At the r2SCAN level, Cu2Cd5 (Ibam) shows a crystallographic density Dx of 8.84 g/cc, a ΔE vs. competing phases of 62 meV/atom, a cohesive energy Ec of 1.82 eV per atom and a N(EF) of 0.28 per eV per atom.

At the PBEsol level, Mo₃C (P4/nmm, no. 129) shows an incompressibility of 306 GPa.

According to r2SCAN+rVV10, TlSi₆ (P-3m1, no. 164) has a net magnetization of 0.00 Bohr magnetons per atom.

According to a learned potential, on a structure that the potential relaxed and DFT didn't, ordered Cs₃.₅K₀.₅Sc₁₀O₁₇ (P2/m, no. 10) has a volume of the MLFF-optimized structure without DFT optimization of 16.03 Å³ per atom, a MLIP formation energy (MLIP-relaxed structure, no DFT relaxation) of -3.390 eV per atom and a machine-learned force field energy above the hull of competing phases (MLFF-optimised geometry, not optimised by DFT) of 97 meV/atom.

According to r2SCAN, La₂Bi₄O₉ (P1, no. 1) has a heat of formation of -2.10 eV per atom.

According to PBEsol, PbCu₂O₂ (C2/c, no. 15) has a net magnetization of 0.00 Bohr magnetons per atom.

At the r2SCAN level, ordered Mg₁.₅Hg₀.₅Pt₃Ga (P3, no. 143) shows a heat of formation of -0.62 eV per atom.

At the r2SCAN level, ordered PbZr₀.₅Ti₀.₅O₃ (I4mm, no. 107) shows a heat of formation of -2.61 eV per atom.

According to r2SCAN, Cu₄Ga₃OsTe₈ (P-4, no. 81) has a largest site-resolved magnetic moment of 0.39 μB, a magnetisation μ0M of 0.00 T, an absolute value of the spin polarization at EF of 0.00 % and an energy of the lowest non-ferromagnetic order relative to the ferromagnetic state of -6 meV per magnetic atom.

At the r2SCAN level, Li₂CdSiO₄ (I-42m, no. 121) shows a G of 44 GPa and a Young's modulus E of 113 GPa.

According to r2SCAN, NaSr₂CoN₃ (P2₁/m, no. 11) has an incompressibility of 50 GPa.

At the HSE06 level, ordered LiAg₂Mg₁.₅Cd₁.₅F₉ (P4/mbm, no. 127) shows a theoretical Eg of 3.47 eV.

According to r2SCAN, the Hf₂V₃N₅(100) surface (C2/m, no. 12) has a surface formation energy of 2.03 J/m².

According to an optimally tuned hybrid (PBE-based, with a spin-orbit correction), Sn3SiO4(PO4)2 (P1) has a theoretical direct–fundamental bandgap difference (optimally tuned hybrid functional) of 0.06 eV.

According to r2SCAN, the Zr₃TeO₈(210) surface (P-1, no. 2) has a surface formation energy of 0.83 J/m².

According to DD-RSH-CAM with spin-orbit coupling, Ba2SrH4Cl2 (I4/mmm) has a theoretical Eg of 4.91 eV.

At the the study of a defect in HSE06 (on r2SCAN's structures) level, a Nb_Hf center in PbHf₃O₈ (P2, no. 3) shows a HSE06 dopant donor ionization energy EC − ED of 1.00 eV, a defect acceptor ionization energy EA − EV calculated with HSE06 of 2.94 eV and a deepest defect energy level above the VBM or below the CBM, whichever is closer (DFT-HSE06) of 1.00 eV.

At the r2SCAN level, Nb₃Sb (Pm-3n, no. 223) shows an incompressibility of 180 GPa.

According to r2SCAN, Nb₂MoCN₂ (P-6m2, no. 187) has a net magnetization of 0.00 Bohr magnetons per atom.

At the r2SCAN level, NiPtAl2 (Fm-3m) shows an incompressibility of 191 GPa.

At the r2SCAN level, YCuSb (P-6m2, no. 187) shows a net magnetization of 0.00 Bohr magnetons per atom.

According to HSE06, RbBiSe2 (R-3m) has a theoretical Eg^dir of 2.11 eV and a theoretical fundamental gap including spin–orbit effects of 1.15 eV.

At the r2SCAN level, Sr3SiO5 (P4/ncc) shows a theoretical Eg^dir of 4.67 eV.

At the PBEsol level, Ni₉As₈ (Fm-3m, no. 225) shows an incompressibility of 124 GPa.